[PBEsol on r²SCAN geometries] cubic W (space group #229), W vacancy at the (112) unstable stacking fault along the 1/2[11-1] slip path (remark: not checked against measurements; may be too low, as whole planes slid): E_seg at the site nearest the fault plane, negative for binding = -1.963 eV
[RPBE on r²SCAN geometries] hexagonal Ru (space group #194), lead on a ruthenium site at an I1-type (0001) stacking fault (remark: not checked against measurements; the reference site may not be converged): E_seg at the site nearest the fault plane, negative for binding = -0.651 eV
[PBEsol on r²SCAN geometries] cubic Ir (space group #225), Ga_Ir at the unstable stacking fault along the 1/6[11-2] slip path on (111) (remark: not checked against measurements): E_seg at the site nearest the fault plane, negative for binding = -0.196 eV
[r2SCAN] SiC (space group F-43m), In on Si's site at the antiphase boundary on (110), after sliding sideways from the ideal structure, charge -1 (remark: not checked against measurements; the reference site may not be converged): E_seg at the site nearest the fault plane, negative for binding = 0.350 eV, E_seg at the most stable site near the fault, negative for binding = -0.245 eV
[r²SCAN (VASP)] cubic GaAs (space group #216), substitutional Al on the Ga site at the (111) extrinsic stacking fault, q = 0 (remark: not checked against measurements): E_seg at the site nearest the fault plane, negative for binding = -0.011 eV, change in the fault energy per 1% of sites (of the Ga sites, estimated for a dilute random solution) = -0.3 mJ/m²
[r2SCAN] cubic Cu (space group #225), Se substituting for Cu at an intrinsic stacking fault (ISF) on (111) (remark: not checked against measurements): E_seg at the site nearest the fault plane, negative for binding = -0.149 eV
[r2SCAN] cubic AlAs (space group #216), Fe_Al at the (110) APB, after in-plane rigid-body translation from the ideal configuration, in the 0 charge state (remark: not checked against measurements): E_seg at the site nearest the fault plane, negative for binding = -0.220 eV
[BEEF-vdW on rescaled rev-vdW-DF2 geometries] one N atom replacing one Al atom 2.3 Å under the Al-terminated (001) face of theta-phase CuAl2, relaxed N position: off-site (remark: the same calculation in rev-vdW-DF2 missed its lab check on pure metals; metastable, as a structure with a displaced host atom lies lower; reference state: metastable, as a structure with a displaced host atom lies lower): ΔE_seg (this site minus the equivalent site at 4.7 Å depth) = 0.04 eV